First-principles data

transition-state theory with Eckart tunneling on PBE0-D3(BJ)//ωB97X-D3(BJ) run on the gas-phase abstraction TiI4 + CH3 → TiI3 + CH3I (remark: not checked against measurements) finished: log10 of the high-pressure-limit rate constant (cm³ molecule⁻¹ s⁻¹) at 100 °C = -16.1, log10 of the high-pressure-limit rate constant (cm³ molecule⁻¹ s⁻¹) at 200 °C = -15.4, log10 of the high-pressure-limit rate constant (cm³ molecule⁻¹ s⁻¹) at 300 °C = -14.9, log10 of the high-pressure-limit rate constant (cm³ molecule⁻¹ s⁻¹) at 400 °C = -14.5
transition-state theory with Eckart tunneling on r²SCAN-D4//ωB97X-D3(BJ) run on gas-phase reaction RuCp2 + Si(OH)3(Si(OH)3) → Ru(Si(OH)3)Cp + Si(OH)3(cyclo[CHCHCHCHCH]), second reactant: a molecular model of an oxygen vacancy, which is an Si-Si bond; surface modeled: silica (remark: not checked against measurements; in ωB97M-V at 300 °C it's limited by the products' separation, so only an upper bound; the new group bends back onto the metal, which a surface may not allow) finished: log10 of the high-pressure-limit rate constant (cm³ molecule⁻¹ s⁻¹) at 100 °C = -45.8, log10 of the high-pressure-limit rate constant (cm³ molecule⁻¹ s⁻¹) at 200 °C = -37.7, log10 of the high-pressure-limit rate constant (cm³ molecule⁻¹ s⁻¹) at 300 °C = -32.4, log10 of the high-pressure-limit rate constant (cm³ molecule⁻¹ s⁻¹) at 400 °C = -28.7
transition-state theory with Eckart tunneling on r²SCAN-D4//ωB97X-D3(BJ) run on gas-phase conversion of Ni(CH2CHCH2)2 to Ni(CH2CHCH2)Cl via protonolysis by HCl with release of CH3CHCH2 (remark: the same calculation in ωB97M-V missed its lab check on rates) finished: log10 of the high-pressure-limit rate constant (cm³ molecule⁻¹ s⁻¹) at 100 °C = -14.5, log10 of the high-pressure-limit rate constant (cm³ molecule⁻¹ s⁻¹) at 200 °C = -14.2, log10 of the high-pressure-limit rate constant (cm³ molecule⁻¹ s⁻¹) at 300 °C = -13.9, log10 of the high-pressure-limit rate constant (cm³ molecule⁻¹ s⁻¹) at 400 °C = -13.7
transition-state theory with Eckart tunneling on PBE0-D3(BJ)//ωB97X-D3(BJ) run on oxidative addition Ru(CO)3(g) + N2H4(g) → Ru(NH2)2(CO)3(g) (remark: the same calculation in ωB97M-V missed its lab check on rates; spin-contaminated; a lower saddle may exist; may be far slower at low pressure) finished: log10 of the high-pressure-limit rate constant (cm³ molecule⁻¹ s⁻¹) at 100 °C = -13.9, log10 of the high-pressure-limit rate constant (cm³ molecule⁻¹ s⁻¹) at 200 °C = -14.1, log10 of the high-pressure-limit rate constant (cm³ molecule⁻¹ s⁻¹) at 300 °C = -14.2, log10 of the high-pressure-limit rate constant (cm³ molecule⁻¹ s⁻¹) at 400 °C = -14.2
transition-state theory with Eckart tunneling on ωB97M-V//ωB97X-D3(BJ) run on the gas-phase reaction Ru(C2H5)Cp(CO) + SiH3OH → RuH(OSiH3)(C2H5)Cp(CO), second reactant: a molecular model of a lone silanol, in its smallest model; surface modeled: silica (remark: not checked against measurements) finished: log10 of the high-pressure-limit rate constant (cm³ molecule⁻¹ s⁻¹) at 100 °C = -26.9, log10 of the high-pressure-limit rate constant (cm³ molecule⁻¹ s⁻¹) at 200 °C = -24.4, log10 of the high-pressure-limit rate constant (cm³ molecule⁻¹ s⁻¹) at 300 °C = -22.8, log10 of the high-pressure-limit rate constant (cm³ molecule⁻¹ s⁻¹) at 400 °C = -21.6
transition-state theory with Eckart tunneling on r²SCAN-D4//ωB97X-D3(BJ) (ωB97X-V for some structures) run on gas-phase ligand exchange between MoOF4 and Si2H6 to form MoH(O)F3 and SiH3SiH2F (remark: not checked against measurements) finished: log10 of the high-pressure-limit rate constant (cm³ molecule⁻¹ s⁻¹) at 100 °C = -25.6, log10 of the high-pressure-limit rate constant (cm³ molecule⁻¹ s⁻¹) at 200 °C = -23.1, log10 of the high-pressure-limit rate constant (cm³ molecule⁻¹ s⁻¹) at 300 °C = -21.5, log10 of the high-pressure-limit rate constant (cm³ molecule⁻¹ s⁻¹) at 400 °C = -20.3
transition-state theory with Eckart tunneling on r²SCAN-D4//ωB97X-D3(BJ) run on oxidative addition Rh(CH2CHCH2)(CO)2(g) + H2O(g) → RhH(CH2CHCH2)(OH)(CO)2(g) (remark: the same calculation in ωB97M-V missed its lab check on rates; may be far slower at low pressure) finished: log10 of the high-pressure-limit rate constant (cm³ molecule⁻¹ s⁻¹) at 100 °C = -33.8, log10 of the high-pressure-limit rate constant (cm³ molecule⁻¹ s⁻¹) at 200 °C = -29.5, log10 of the high-pressure-limit rate constant (cm³ molecule⁻¹ s⁻¹) at 300 °C = -26.7, log10 of the high-pressure-limit rate constant (cm³ molecule⁻¹ s⁻¹) at 400 °C = -24.6
transition-state theory with Eckart tunneling on PBE0-D3(BJ)//ωB97X-D3(BJ) run on gas-phase reaction MoF6 + cyclo[NHSiH2NHSiH2] → Mo(cyclo[NSiH2NHSiH2])F5 + HF, second reactant: a molecular model of a silazane ring of two Si; surface modeled: silicon nitride (remark: not checked against measurements; a structure keeps a stray imaginary mode) finished: log10 of the high-pressure-limit rate constant (cm³ molecule⁻¹ s⁻¹) at 100 °C = -23.0, log10 of the high-pressure-limit rate constant (cm³ molecule⁻¹ s⁻¹) at 200 °C = -21.3, log10 of the high-pressure-limit rate constant (cm³ molecule⁻¹ s⁻¹) at 300 °C = -20.1, log10 of the high-pressure-limit rate constant (cm³ molecule⁻¹ s⁻¹) at 400 °C = -19.3
transition-state theory with Eckart tunneling on PW6B95-D3(BJ)//ωB97X-D3(BJ) run on the gas-phase reaction WF6 + Si(OH)(NH2)3 → W(OSi(NH2)3)F5 + HF, second reactant: a molecular model of a silanol on nitride; surface modeled: silicon nitride (remark: not checked against measurements) finished: log10 of the high-pressure-limit rate constant (cm³ molecule⁻¹ s⁻¹) at 100 °C = -20.9, log10 of the high-pressure-limit rate constant (cm³ molecule⁻¹ s⁻¹) at 200 °C = -19.7, log10 of the high-pressure-limit rate constant (cm³ molecule⁻¹ s⁻¹) at 300 °C = -18.9, log10 of the high-pressure-limit rate constant (cm³ molecule⁻¹ s⁻¹) at 400 °C = -18.4
transition-state theory with Eckart tunneling on r²SCAN-D4//ωB97X-D3(BJ) run on the gas-phase reaction HfI4 + Si(OSiH3)3 → HfI3 + SiI(OSiH3)3, second reactant: a molecular model of an E′ centre, which is a threefold Si with an unpaired electron; surface modeled: silica (remark: not checked against measurements; another of the model's groups binds in the highest saddle, which may lie too low; overstated, as the saddle lies below the reactants; strong spin-orbit coupling is left out) finished: log10 of the high-pressure-limit rate constant (cm³ molecule⁻¹ s⁻¹) at 100 °C = -17.1, log10 of the high-pressure-limit rate constant (cm³ molecule⁻¹ s⁻¹) at 200 °C = -17.0, log10 of the high-pressure-limit rate constant (cm³ molecule⁻¹ s⁻¹) at 300 °C = -16.9, log10 of the high-pressure-limit rate constant (cm³ molecule⁻¹ s⁻¹) at 400 °C = -16.7
transition-state theory with Eckart tunneling on r²SCAN-D4//ωB97X-D3(BJ) run on gas-phase conversion of SiBr4 to SiBr3NHNH2 via protonolysis by N2H4 with release of HBr (remark: the same calculation in ωB97M-V missed its lab check on rates) finished: log10 of the high-pressure-limit rate constant (cm³ molecule⁻¹ s⁻¹) at 100 °C = -18.6, log10 of the high-pressure-limit rate constant (cm³ molecule⁻¹ s⁻¹) at 200 °C = -17.7, log10 of the high-pressure-limit rate constant (cm³ molecule⁻¹ s⁻¹) at 300 °C = -17.1, log10 of the high-pressure-limit rate constant (cm³ molecule⁻¹ s⁻¹) at 400 °C = -16.6
transition-state theory with Eckart tunneling on r²SCAN-D4//ωB97X-D3(BJ) run on gas-phase reaction MoH2Cp2 + Si(OH)2(OSiH3)2 → MoH(OSi(OH)(OSiH3)2)Cp2 + H2, second reactant: a molecular model of a geminal silanol; surface modeled: silica (remark: not checked against measurements) finished: log10 of the high-pressure-limit rate constant (cm³ molecule⁻¹ s⁻¹) at 100 °C = -36.6, log10 of the high-pressure-limit rate constant (cm³ molecule⁻¹ s⁻¹) at 200 °C = -32.3, log10 of the high-pressure-limit rate constant (cm³ molecule⁻¹ s⁻¹) at 300 °C = -29.5, log10 of the high-pressure-limit rate constant (cm³ molecule⁻¹ s⁻¹) at 400 °C = -27.5
transition-state theory with Eckart tunneling on r²SCAN-D4//ωB97X-D3(BJ) run on gas-phase abstraction Ir(acac)(CO)2 + OH → Ir(CH3C(O)CHC(CH2)O)(CO)2 + H2O, acac: acetylacetonate (remark: not checked against measurements) finished: log10 of the high-pressure-limit rate constant (cm³ molecule⁻¹ s⁻¹) at 100 °C = -9.6, log10 of the high-pressure-limit rate constant (cm³ molecule⁻¹ s⁻¹) at 200 °C = -10.0, log10 of the high-pressure-limit rate constant (cm³ molecule⁻¹ s⁻¹) at 300 °C = -10.4, log10 of the high-pressure-limit rate constant (cm³ molecule⁻¹ s⁻¹) at 400 °C = -10.7
transition-state theory with Eckart tunneling on PBE0-D3(BJ)//ωB97X-D3(BJ) run on gas-phase ligand exchange between RuF5 and Si2H6 to form RuHF4 and SiH3SiH2F (remark: not checked against measurements; in ωB97M-V at 300 °C it's limited by collisions, so only an upper bound; overstated, as the saddle lies below the reactants) finished: log10 of the high-pressure-limit rate constant (cm³ molecule⁻¹ s⁻¹) at 100 °C = -9.5, log10 of the high-pressure-limit rate constant (cm³ molecule⁻¹ s⁻¹) at 200 °C = -9.5, log10 of the high-pressure-limit rate constant (cm³ molecule⁻¹ s⁻¹) at 300 °C = -9.8, log10 of the high-pressure-limit rate constant (cm³ molecule⁻¹ s⁻¹) at 400 °C = -10.2
transition-state theory with Eckart tunneling on ωB97M-V//ωB97X-D3(BJ) run on InCl3 + SiHCl3 → In(SiCl3)Cl2 + HCl (silylation, gas phase) (remark: not checked against measurements) finished: log10 of the high-pressure-limit rate constant (cm³ molecule⁻¹ s⁻¹) at 100 °C = -35.9, log10 of the high-pressure-limit rate constant (cm³ molecule⁻¹ s⁻¹) at 200 °C = -31.5, log10 of the high-pressure-limit rate constant (cm³ molecule⁻¹ s⁻¹) at 300 °C = -28.5, log10 of the high-pressure-limit rate constant (cm³ molecule⁻¹ s⁻¹) at 400 °C = -26.4
transition-state theory with Eckart tunneling on ωB97M-V//ωB97X-D3(BJ) run on gas-phase silylation MoH2Cp2 + SiH2Cl2 → MoH(SiHCl2)Cp2 + H2 (remark: not checked against measurements) finished: log10 of the high-pressure-limit rate constant (cm³ molecule⁻¹ s⁻¹) at 100 °C = -36.8, log10 of the high-pressure-limit rate constant (cm³ molecule⁻¹ s⁻¹) at 200 °C = -31.9, log10 of the high-pressure-limit rate constant (cm³ molecule⁻¹ s⁻¹) at 300 °C = -28.7, log10 of the high-pressure-limit rate constant (cm³ molecule⁻¹ s⁻¹) at 400 °C = -26.4
transition-state theory with Eckart tunneling on PBE0-D3(BJ)//ωB97X-D3(BJ) run on the gas-phase abstraction TiCl4 + CH3 → TiCl3 + CH3Cl (remark: not checked against measurements) finished: log10 of the high-pressure-limit rate constant (cm³ molecule⁻¹ s⁻¹) at 100 °C = -15.4, log10 of the high-pressure-limit rate constant (cm³ molecule⁻¹ s⁻¹) at 200 °C = -14.6, log10 of the high-pressure-limit rate constant (cm³ molecule⁻¹ s⁻¹) at 300 °C = -14.0, log10 of the high-pressure-limit rate constant (cm³ molecule⁻¹ s⁻¹) at 400 °C = -13.6
transition-state theory with Eckart tunneling on ωB97M-V//ωB97X-D3(BJ) run on gas-phase reaction Si(CH3)3(NHSi(CH3)3) + HOSiH2OSiH2OH → Si(CH3)3(OSiH2OSiH2OH) + Si(CH3)3(NH2), second reactant: a molecular model of a pair of neighbouring silanols; surface modeled: silica (remark: not checked against measurements; a proton relay through the neighboring OH wasn't searched, and can be far lower) finished: log10 of the high-pressure-limit rate constant (cm³ molecule⁻¹ s⁻¹) at 100 °C = -25.5, log10 of the high-pressure-limit rate constant (cm³ molecule⁻¹ s⁻¹) at 200 °C = -24.0, log10 of the high-pressure-limit rate constant (cm³ molecule⁻¹ s⁻¹) at 300 °C = -23.0, log10 of the high-pressure-limit rate constant (cm³ molecule⁻¹ s⁻¹) at 400 °C = -22.2
transition-state theory with Eckart tunneling on ωB97M-V//ωB97X-D3(BJ) run on gas-phase protolysis SiH3N(CH3)2 + CH3OH → SiH2(N(CH3)2)(OCH3) + H2 (remark: this method missed its lab check on rates) finished: log10 of the high-pressure-limit rate constant (cm³ molecule⁻¹ s⁻¹) at 100 °C = -30.2, log10 of the high-pressure-limit rate constant (cm³ molecule⁻¹ s⁻¹) at 200 °C = -27.0, log10 of the high-pressure-limit rate constant (cm³ molecule⁻¹ s⁻¹) at 300 °C = -24.9, log10 of the high-pressure-limit rate constant (cm³ molecule⁻¹ s⁻¹) at 400 °C = -23.4
transition-state theory with Eckart tunneling on PBE0-D3(BJ)//ωB97X-D3(BJ) run on the gas-phase ligand exchange Si(CH3)3(N(CH3)2) + AlH3 → SiH(CH3)3 + AlH2(N(CH3)2) (remark: not checked against measurements; overstated, as the saddle lies below the reactants) finished: log10 of the high-pressure-limit rate constant (cm³ molecule⁻¹ s⁻¹) at 100 °C = -12.5, log10 of the high-pressure-limit rate constant (cm³ molecule⁻¹ s⁻¹) at 200 °C = -13.0, log10 of the high-pressure-limit rate constant (cm³ molecule⁻¹ s⁻¹) at 300 °C = -13.3, log10 of the high-pressure-limit rate constant (cm³ molecule⁻¹ s⁻¹) at 400 °C = -13.4
transition-state theory with Eckart tunneling on r²SCAN-D4//ωB97X-D3(BJ) run on oxidative addition RuCl4(g) + H2(g) → RuH2Cl4(g) (remark: the same calculation in ωB97M-V missed its lab check on rates; a ground state's spin is unsure; spin-contaminated; part of the path wasn't followed, so the barrier may be higher; a far lower saddle may exist; may be far slower at low pressure) finished: log10 of the high-pressure-limit rate constant (cm³ molecule⁻¹ s⁻¹) at 100 °C = -23.2, log10 of the high-pressure-limit rate constant (cm³ molecule⁻¹ s⁻¹) at 200 °C = -20.7, log10 of the high-pressure-limit rate constant (cm³ molecule⁻¹ s⁻¹) at 300 °C = -19.0, log10 of the high-pressure-limit rate constant (cm³ molecule⁻¹ s⁻¹) at 400 °C = -17.8
transition-state theory with Eckart tunneling on ωB97M-V//ωB97X-D3(BJ) run on the gas-phase abstraction SiCl4 + CH3 → SiCl3 + CH3Cl finished: log10 of the high-pressure-limit rate constant (cm³ molecule⁻¹ s⁻¹) at 100 °C = -30.7, log10 of the high-pressure-limit rate constant (cm³ molecule⁻¹ s⁻¹) at 200 °C = -26.7, log10 of the high-pressure-limit rate constant (cm³ molecule⁻¹ s⁻¹) at 300 °C = -24.2, log10 of the high-pressure-limit rate constant (cm³ molecule⁻¹ s⁻¹) at 400 °C = -22.4
transition-state theory with Eckart tunneling on PBE0-D3(BJ)//ωB97X-D3(BJ) run on oxidative addition RhH(CO)3(g) + H2(g) → RhH3(CO)3(g) (remark: the same calculation in ωB97M-V missed its lab check on rates; a lower saddle may exist; overstated, as the saddle lies below the reactants; may be far slower at low pressure) finished: log10 of the high-pressure-limit rate constant (cm³ molecule⁻¹ s⁻¹) at 100 °C = -12.9, log10 of the high-pressure-limit rate constant (cm³ molecule⁻¹ s⁻¹) at 200 °C = -12.7, log10 of the high-pressure-limit rate constant (cm³ molecule⁻¹ s⁻¹) at 300 °C = -12.6, log10 of the high-pressure-limit rate constant (cm³ molecule⁻¹ s⁻¹) at 400 °C = -12.5
transition-state theory with Eckart tunneling on r²SCAN-D4//ωB97X-D3(BJ) run on gas-phase oxidative addition Ir(EtCp) + CH4 → IrH(EtCp)(CH3) (remark: the same calculation in ωB97M-V missed its lab check on rates; needs a change of spin, so may be far slower; overstated, as the saddle lies below the reactants; may be far slower at low pressure; strong spin-orbit coupling is left out) finished: log10 k (k in cm³ molecule⁻¹ s⁻¹, 100 °C, singlet path, high-pressure limit) = -9.2, log10 k (k in cm³ molecule⁻¹ s⁻¹, 200 °C, singlet path, high-pressure limit) = -9.2, log10 k (k in cm³ molecule⁻¹ s⁻¹, 300 °C, singlet path, high-pressure limit) = -9.5, log10 k (k in cm³ molecule⁻¹ s⁻¹, 400 °C, singlet path, high-pressure limit) = -9.9
transition-state theory with Eckart tunneling on CCSD(T)//ωB97X-D3(BJ) run on WOF4 + SiH4 → WH(SiH3O)F4 (addition, gas phase) (remark: not checked against measurements; may be far slower at low pressure; its basis overbinds saddles with such heavy atoms, so the barrier is probably too low) finished: log10 of the high-pressure-limit rate constant (cm³ molecule⁻¹ s⁻¹) at 100 °C = -29.5, log10 of the high-pressure-limit rate constant (cm³ molecule⁻¹ s⁻¹) at 200 °C = -26.0, log10 of the high-pressure-limit rate constant (cm³ molecule⁻¹ s⁻¹) at 300 °C = -23.6, log10 of the high-pressure-limit rate constant (cm³ molecule⁻¹ s⁻¹) at 400 °C = -22.0
transition-state theory with Eckart tunneling on PBE0-D3(BJ)//ωB97X-D3(BJ) run on the gas-phase silylation Cu(Me-amd) + SiH4 → Cu(SiH3) + HMe-amd, HMe-amd: N,N'-dimethylacetamidine, Me-amd: N,N'-dimethylacetamidinate (remark: not checked against measurements; overstated, as the saddle lies below the reactants; the pair may be trapped as a complex) finished: log10 of the high-pressure-limit rate constant (cm³ molecule⁻¹ s⁻¹) at 100 °C = -9.6, log10 of the high-pressure-limit rate constant (cm³ molecule⁻¹ s⁻¹) at 200 °C = -10.2, log10 of the high-pressure-limit rate constant (cm³ molecule⁻¹ s⁻¹) at 300 °C = -10.7, log10 of the high-pressure-limit rate constant (cm³ molecule⁻¹ s⁻¹) at 400 °C = -11.1
transition-state theory with Eckart tunneling on ωB97M-V//ωB97X-D3(BJ) run on gas-phase reaction Ru(chd)(CO)2 + Si(OH)3(Si(OH)3) → Ru(Si(OH)3)2(chd)(CO)2, second reactant: a molecular model of an oxygen vacancy, which is an Si-Si bond; surface modeled: silica; chd: 1,3-cyclohexadiene (remark: not checked against measurements; overstated, as the saddle lies below the reactants) finished: log10 of the high-pressure-limit rate constant (cm³ molecule⁻¹ s⁻¹) at 100 °C = -14.5, log10 of the high-pressure-limit rate constant (cm³ molecule⁻¹ s⁻¹) at 200 °C = -15.1, log10 of the high-pressure-limit rate constant (cm³ molecule⁻¹ s⁻¹) at 300 °C = -15.4, log10 of the high-pressure-limit rate constant (cm³ molecule⁻¹ s⁻¹) at 400 °C = -15.6
transition-state theory with Eckart tunneling on r²SCAN-D4//ωB97X-D3(BJ) run on gas-phase reaction Ru(chd)(CO)2 + Si(OH)(NH2)3 → RuH(OSi(NH2)3)(chd)(CO)2, second reactant: a molecular model of a silanol on nitride; surface modeled: silicon nitride; chd: 1,3-cyclohexadiene (remark: not checked against measurements; part of the path wasn't followed, so the barrier may be higher) finished: log10 of the high-pressure-limit rate constant (cm³ molecule⁻¹ s⁻¹) at 100 °C = -26.1, log10 of the high-pressure-limit rate constant (cm³ molecule⁻¹ s⁻¹) at 200 °C = -24.1, log10 of the high-pressure-limit rate constant (cm³ molecule⁻¹ s⁻¹) at 300 °C = -22.8, log10 of the high-pressure-limit rate constant (cm³ molecule⁻¹ s⁻¹) at 400 °C = -21.8
transition-state theory with Eckart tunneling on ωB97M-V//ωB97X-D3(BJ) run on gas-phase ligand exchange Ir(CH2CHCHCH2)Cp + AlH3 → IrH(CH2CHCHCH2) + AlH2Cp (remark: not checked against measurements; in ωB97M-V at 300 °C it's limited by the products' separation, so only an upper bound; one step's saddle wasn't found in DFT) finished: log10 of the high-pressure-limit rate constant (cm³ molecule⁻¹ s⁻¹) at 100 °C = -29.9, log10 of the high-pressure-limit rate constant (cm³ molecule⁻¹ s⁻¹) at 200 °C = -25.0, log10 of the high-pressure-limit rate constant (cm³ molecule⁻¹ s⁻¹) at 300 °C = -21.7, log10 of the high-pressure-limit rate constant (cm³ molecule⁻¹ s⁻¹) at 400 °C = -19.5
transition-state theory with Eckart tunneling on PBE0-D3(BJ)//ωB97X-D3(BJ) run on gas-phase reaction Hf(CH3)2Cp2 + cyclo[CH2SiH2CH2SiH2] → Hf(CH2SiH2CH2SiH2(cyclo[CHCHCHCHCH]))(CH3)2Cp, second reactant: a molecular model of a carbosilane ring of two Si; surface modeled: a low-k organosilicate (remark: not checked against measurements; another of the model's groups binds in the highest saddle, which may lie too low; part of the path wasn't followed, so the barrier may be higher) finished: log10 of the high-pressure-limit rate constant (cm³ molecule⁻¹ s⁻¹) at 100 °C = -43.7, log10 of the high-pressure-limit rate constant (cm³ molecule⁻¹ s⁻¹) at 200 °C = -37.9, log10 of the high-pressure-limit rate constant (cm³ molecule⁻¹ s⁻¹) at 300 °C = -34.0, log10 of the high-pressure-limit rate constant (cm³ molecule⁻¹ s⁻¹) at 400 °C = -31.3
transition-state theory with Eckart tunneling on PBE0-D3(BJ)//ωB97X-D3(BJ) run on gas-phase ligand exchange Ru(EtCp)2 + Al(CH3)3 → Ru(EtCp)(CH3) + Al(EtCp)(CH3)2 (remark: not checked against measurements; in ωB97M-V at 300 °C it's limited by the products' separation, so only an upper bound) finished: log10 of the high-pressure-limit rate constant (cm³ molecule⁻¹ s⁻¹) at 100 °C = -49.2, log10 of the high-pressure-limit rate constant (cm³ molecule⁻¹ s⁻¹) at 200 °C = -40.3, log10 of the high-pressure-limit rate constant (cm³ molecule⁻¹ s⁻¹) at 300 °C = -34.6, log10 of the high-pressure-limit rate constant (cm³ molecule⁻¹ s⁻¹) at 400 °C = -31.1
transition-state theory with Eckart tunneling on PW6B95-D3(BJ)//ωB97X-D3(BJ) run on the gas-phase addition MoO2I2 + NH3 → MoO(NH2)(OH)I2 (remark: not checked against measurements; may be far slower at low pressure) finished: log10 of the high-pressure-limit rate constant (cm³ molecule⁻¹ s⁻¹) at 100 °C = -27.2, log10 of the high-pressure-limit rate constant (cm³ molecule⁻¹ s⁻¹) at 200 °C = -24.4, log10 of the high-pressure-limit rate constant (cm³ molecule⁻¹ s⁻¹) at 300 °C = -22.5, log10 of the high-pressure-limit rate constant (cm³ molecule⁻¹ s⁻¹) at 400 °C = -21.1